DFT-r2SCAN predicts that Li2MgPb in Fm-3m has a density of states within about 0.2 eV of the Fermi level of 0.223 states/eV per atom and a mean Fermi velocity of 8.780 10⁵ m/s.